DFT results

DD-PBE0 on HSE06 geometries gives the Cuᵢ defect in alpha-Al₂O₃ (charge +2, spin 1/2, about Ci symmetry, nucleus: Al with 6 O at 1.82 to 2.08 Å, 2.84 Å from the atom with the most spin, mean of 2 alike) an e²qQ/h of ²⁷Al of -2.84 MHz and a Voronoi spin population of the atom of 0.000 electrons.
DD-PBE0 on HSE06 geometries predicts that the (V(N)–C(N)) defect complex in wurtzite AlN (charge +3, spin 1/2, about Cs symmetry, nucleus: Al with 4 N at 1.88 to 1.92 Å, 4.82 Å from the atom with the most spin, mean of 2 alike) has an e²qQ/h of ²⁷Al of 2.45 MHz and a Voronoi spin population of the atom of 0.006 electrons.